the intermediate in the aqueous cleavage of the Al-N bond of Al(NH2)2(NH3)-NHAl(NH2)2(NH3) (a cluster model of AlN) by H2O2 (keeping its O-O bond) (3 further explicit waters, etchant at 1 mol/L, a path on which the metal first binds the new group; at this point: with the bond whole and a new group other than water on the metal) was studied in B3LYP-D4/C-PCM, where its Al–N(leaving group) distance equals 2.016 Å.
An O atom (neighbours In at 2.08 Å (which has 5 O), In at 2.17 Å (5 O), In at 2.18 Å (5 O), In at 2.32 Å (6 O)) in amorphous In-Ga-Zn oxide (In:Ga:Zn = 5:1:6) (defect-free, quenched sample 6) was studied in r²SCAN ΔSCF (remark: not checked against measurements; a learned potential made the glass), where its O 1s core-level shift (CLS) from the mean O binding energy in the pristine film equals 0.25 eV.
Within optB86b-vdW on r²SCAN geometries, bismuth diffusion by exchange with a vacancy in hexagonal B2Ta [P6/mmm, no. 191] (on the Ta sublattice, in a pair with one Ta vacancy) (remark: not checked against measurements) is found to have a binding energy of the solute–vacancy pair (positive values mean binding) of 0.34 eV.
hexagonal MoP [P-6m2, no. 187] (structure type WC, shear plane (0001), shear direction [2-1-10], other σij = 0) was studied in r2SCAN, where its lowest phonon frequency on a small supercell's q-grid at shear strain γ = 14% (zone-center acoustic modes omitted, negative for an unstable mode) equals 3.70 THz and its lowest phonon frequency on a small supercell's q-grid at shear strain γ = 21% (zone-center acoustic modes omitted, negative for an unstable mode) equals 1.93 THz.
ZnO, layered hexagonal, buckling suppressed by constraint, cation-site dopants Na (16.7%) and In (16.7%) (cell and ions relaxed to zero stress, single Zn32Na8In8O48 SQS cell) was studied in r²SCAN+rVV10, where its cell volume per cation equals 24.26 Å^3 and its ratio of the c to the a lattice parameter equals 1.263.
Within rev-vdW-DF2 on r²SCAN+rVV10 geometries, one antimony atom on an unsupported, defect-free monolayer of InSe (remark: the same calculation in r2SCAN+rVV10 missed its lab check) is found to have a depth of the deepest binding site below the free-atom energy (positive if bound) of 0.52 eV.
CH2OH adsorbed on Ru(0001) precovered with 2.9 PF3 per nm² (1.02 nm² cell) was studied in optB88-vdW//rev-vdW-DF2 (remark: the same calculation in rev-vdW-DF2 missed its lab check on clean surfaces), where its formation energy w.r.t. CH4(g) + H2O(g) + H2(g) equals 0.72 eV and its shift in adsorption energy vs. the clean surface (positive if weaker) equals -0.11 eV.
diffusion of rhenium atoms through the body-centred cubic molybdenum lattice was studied in RPBE (remark: the same calculation in r2SCAN missed its lab check), where its activation energy of diffusion, Ea, with any defect formation energy included equals 4.05 eV.
Within r2SCAN, lithium hopping between interstitial positions in hexagonal B2Zr [P6/mmm, no. 191] (remark: not checked against measurements) is found to have a migration barrier within the (001) plane of 1.02 eV and a barrier to long-range 3D migration of 1.92 eV.
Within PBEsol on r²SCAN+rVV10 geometries, perovskite-type PbTiO3 in which zirconium replaces 4 of the titanium atoms in 8 formula units (stress-free SQS, single configuration, sp. gr. Cc, pseudocubic c ≥ b ≥ a) (remark: this method missed its lab check) is found to have a high-frequency dielectric constant along a of 6.81, a bb component of the electronic dielectric tensor of 6.68 and an ε∞ along c of 6.68.
SiH2I on the Si-precovered (14.5 atoms nm⁻²), Si-terminated tetragonal WSi2(112) surface (surface cell area 1.24 nm²) was studied in rev-vdW-DF2 (remark: this method missed its lab check on clean surfaces; an adsorbed state may be short-lived; the search may have missed a lower arrangement of the layer), where its formation energy w.r.t. SiH4(g) + HI(g) + H2(g) equals -1.79 eV.
An indium dopant on a tin site neighboring an indium dopant on a tin site in rutile O2Sn (charge 0, spin 1, about Cs symmetry, nucleus: Sn with 6 O at 2.01 to 2.16 Å, 5.13 Å from the atom with the most spin) was studied in HSE06 (remark: the isotropic part lacks core polarization), where its ¹¹⁹Sn isotropic hyperfine parameter equals 61.3 MHz and its ¹¹⁹Sn dipolar hyperfine coupling T (A∥ = a_iso + 2T) equals 2.94 MHz.
Within RPBE on r²SCAN geometries, a gallium dopant on a cobalt site in cubic CoSi2 [Fm-3m, no. 225] (remark: not checked against measurements) is found to have a solution energy of Ga relative to bulk Ga and bulk Co of 2.24 eV.
A gadolinium dopant on a zinc site in cubic ordered Mg0.25Zn0.75Se [P-43m, no. 215] (chemically ordered alloy) was studied in r2SCAN, where its net atomic charge of Gd from Bader analysis, defect charge state +1 equals 1.85 e.
Within r2SCAN, Ru diffusion along the coincidence interface of Cu(111) with Ru(0001) (13:12 coincidence cell, rotation angle 16.1°, Ru strained by -2.7% and -2.7%) (remark: this method missed its lab check; an idealized interface) is found to have an E_seg relative to the most stable bulk Cu site (negative = bound) of -0.41 eV.
Within rev-vdW-DF2, the band of the skeletal bend at C bonded to three C and Ru (2 modes per cell) at the reacting site after the step O-H* + Ru(EtCp)(dmpd) → O-Ru(EtCp)* + Hdmpd (dmpd = 2,4-dimethylpentadienyl) on (-111) facet of monoclinic HfO2 hydroxylated to 2.3 terminal and 2.3 bridging OH sites per nm² (cell area 1.3 nm²) (remark: such values missed their lab check in r2SCAN+rVV10; the product may have lower forms) is found to have an intensity-weighted band centre (harmonic) of 603 1/cm.
A gold dopant on a titanium site in rhombohedral BaO3Ti was studied in G0W0 from r²SCAN + r²SCAN relaxation energies (remark: spin-orbit coupling matters here, and is left out; less sure for a partly filled d or f shell; the host's gap is unsure; not converged with the cell's size; not checked against measurements), where its triple acceptor level (−2/−3) above Ev equals 2.89 eV.
One impact of a neutral 25 eV O atom on rearranged form of amorphous Si3N4 with NH2 and NH (incident along the normal, on a line that passes 1.12 Å from N 4.2 Å below the top and 0.41 Å from Si 5.2 Å below the top, slab at 0 K) was studied in r²SCAN molecular dynamics (remark: not checked against measurements; one trajectory, not a mean; a learned potential made the glass), where its relaxed final depth of the retained O beneath the highest host atom (above = negative) equals 4.0 Å, its number of the slab's original bonds that stay broken between surviving atoms after relaxing equals 1 and its number of new bonds in the slab between the atoms that remain, after relaxing equals 0.00.
Within PBEsol on r²SCAN geometries, a rhodium dopant on a nitrogen site in orthorhombic MoN [Pnma, no. 62] (Δμi ≤ 0 and vacancy E_f ≥ 0 as the only bounds on the rich limits, no limits from other compounds) (remark: not checked against measurements; the perfect host can distort, which makes this less sure) is found to have a defect formation energy of dissolved Rh, Mo-rich chemical potentials, bulk Rh reference of 4.77 eV and a defect formation energy of dissolved Rh, N-rich chemical potentials, bulk Rh reference of 5.84 eV.
Cobalt in an interstitial position in cubic ordered In0.25Al0.75P [P-43m, no. 215] (chemically ordered alloy) was studied in HSE06, where its shortest Co–P separation, defect charge +2 equals 2.35 Å, its shortest Co–P separation, defect charge +1 equals 2.36 Å and its shortest Co–P separation, defect charge 0 equals 2.28 Å.
Co migration by the vacancy mechanism in TiSi2 [Cmcm] (on Ti's site, paired with a vacancy of Ti, axes a < c < b) was studied in PBEsol on r²SCAN geometries (remark: not checked against measurements; an upper bound; a lower path may be missing; activation energies built on it missed their lab check), where its migration energy along [100] equals 4.12 eV, its upper estimate of the hopping barrier for two-dimensional migration within the (010) plane equals 4.29 eV, its upper bound on the 3D migration barrier equals 6.02 eV and its highest saddle-point energy for solute jumps, relative to the most stable solute–vacancy pair equals 2.44 eV.
the aqueous cleavage of the Cd-S bond of Cd(OH)(H2O)2-SH (a cluster model of CdS) by HCl (3 further explicit waters, etchant at 1 mol/L, its parts already together, a path on which the metal first binds the new group) was studied in r²SCAN-D4/SMD//B3LYP-D4 (remark: this method missed its lab check; the metal has fewer neighbors than in many solids, so may react far more easily than its film; the metal may hold too few waters; ωB97M-V's barriers on metals are below measured ones), where its Gibbs free energy of activation ΔG‡ at 25 °C for the greatest climb from the reactants or any previously reached minimum equals 58.3 kJ/mol and its log10 of the pseudo-first-order Eyring rate constant per bond in s⁻¹ at 25 °C and 1 mol/L preassociated etchant equals 2.6.
Within rev-vdW-DF2, Ta(CH3)3Cl2* → Ta(CH2)(CH3)2Cl2* + H* on TaSi2(10-12), Si-terminated, 6.5 CH3 nm⁻² precoverage (surface cell area 1.53 nm²) (remark: the surface itself rearranges; the layer rearranges into a higher form than its reference, and a lower one may exist; a lower path, on which other bonds change too, may exist) is found to have a TS C···H distance (bond cleavage) of 1.69 Å, a transition-state imaginary-mode wavenumber with immobile slab atoms, sign dropped of 954 1/cm, a net charge on the adsorbate at the saddle point (Bader partitioning) of -1.55 e and a zero-point energy correction to the forward activation energy of -0.04 eV.
Within LAK on r²SCAN geometries, cubic SrTiO3 (Pm-3m) doped with Nb on 12.5% of the Ti sites (2.1×10²¹ cm⁻³) (periodic dopants in the neutral charge state, lattice vectors of the r2SCAN-relaxed undoped host, spin-orbit effects omitted) (remark: the same calculation in HSE06 missed its lab check; forms that distort the whole host were lower) is found to have a calculated band-gap change ΔEg for jellium electron doping of the pure host to the same carrier concentration of 0.181 eV, an electron optical mass in the jellium-doped pure host at equal carrier density of 0.824 mₑ and an unscreened ħω_p (undoped host, same electron count, jellium background) of 1.87 eV.
Within ωB97M-V//ωB97X-D3(BJ), the product-side complex on the gas-phase ligand-exchange pathway from WO2Cl2 + AlH(CH3)2 to WH(O)2Cl + Al(CH3)2Cl (multiplicity: singlet) (remark: not checked against measurements) is found to have a ΔH_298 with respect to the isolated reactants of -166.3 kJ/mol.
dissociation of adsorbed SiH2OC(CH3)(CHC(CH3)(O)) into adsorbed SiHOC(CH3)(CHC(CH3)(O)) and an adsorbed H atom on the (0001) surface of Co was studied in harmonic transition-state theory on optB88-vdW//rev-vdW-DF2 (remark: the same calculation in rev-vdW-DF2 missed its lab check on barriers; the barrier may be far too high, as the path may not begin at the reactant's lowest pose), where its lg(k_fwd/s⁻¹) at 400 °C equals 11.3.
an isolated Pd atom adsorbed at the B-type ledge of Hf(0001) (triangular microfacet geometry) was studied in PBEsol (remark: the same calculation in r2SCAN+rVV10 missed its lab check on barriers), where its Ea for hopping on the upper terrace equals 0.249 eV, its ledge diffusion barrier, hopping at the foot of the step equals 0.121 eV, its activation energy for hopping down over the step edge, starting at the upper edge equals 1.389 eV, its step-edge (Ehrlich–Schwoebel) barrier for interlayer hopping, descent saddle minus terrace saddle equals 1.139 eV, its Ea for step descent by exchange (initial state at the upper step edge) equals 0.685 eV and its additional step-edge barrier for exchange descent, taken as descent saddle energy minus terrace saddle energy equals 0.435 eV.
Within HSE06 on r²SCAN geometries, a Zn atom (with a share of the trapped electrons; neighbours O at 1.98 and 1.99 Å; nearest metal Zn at 2.36 Å; 1.65 Å from the defect) at an O vacancy (charge 0; the missing O was bonded to 1 In and 3 Zn; nearest metals Zn at 1.6 Å, Zn at 2.1 Å, Zn at 2.3 Å, In at 2.6 Å and Zn at 3.3 Å) in amorphous In-Zn-O with In:Zn = 1:5 (remark: such values missed their lab check; a learned potential made the glass) is found to have a zinc-67 quadrupolar coupling C_Q of 40.8 MHz and a η (EFG) of 0.71.
An O atom (bonded to 2 Ga and 2 Zn; 3.95 Å from the defect) at an O vacancy holding two H (charge +2; as one H on metal and a hydroxyl; the missing O was bonded to 2 In and 2 Ga; nearest metals Ga at 1.9 Å, Ga at 2.4 Å, In at 2.5 Å, In at 3.0 Å and In at 3.4 Å) in amorphous 2:3:1 indium-gallium-zinc oxide was studied in LAK on r²SCAN geometries (remark: such values missed their lab check; a learned potential made the glass), where its ¹⁷O quadrupolar coupling constant C_Q equals 3.68 MHz.
Within r2SCAN, Nb on Ti's site in amorphous Ru50Ti50 (mean over sites) (remark: not checked against measurements; a learned potential made the glass; only 1 site gave a value; sites were chosen for an easy hop of the host's atom) is found to have a defect-pair binding energy with a neighbouring V_Ti (positive: attractive, negative: repulsive) of -0.05 eV and a jump barrier into an adjacent titanium vacancy of 1.14 eV.
NH3-mediated hydrolytic Ge–Ge scission of GeH(OH)2-GeH3, a cluster model for germanium, in water (associative attack at 1 molar etchant, with 3 more water molecules included explicitly) was studied in ωB97M-V/C-PCM//B3LYP-D4 (remark: this method missed its lab check; the change with temperature is unreliable; ωB97M-V's barriers for Ge and SiGe are far above those from measured etch rates), where its base-10 logarithm of the per-bond Eyring rate in s⁻¹ at 80 °C and an etchant concentration of 1 mol L⁻¹ equals -3.3.
A ruthenium dopant on a titanium site in tetragonal O3SrTi (N↑ − N↓ equivalent to 1 μB at q = -1 and 0 μB at q = -2) was studied in r2SCAN (remark: the carrier changes its orbital on the way; depends on the cell's size; may include a distortion of the host itself; such barriers missed their lab check, and real ones can be far lower), where its classical e⁻ capture barrier (CCD curve crossing, q_initial = -1) equals 0.01 eV, its Eb (Marcus), electron capture, q = -1 equals 0.01 eV and its Marcus barrier for hole capture in charge state -2 equals 1.02 eV.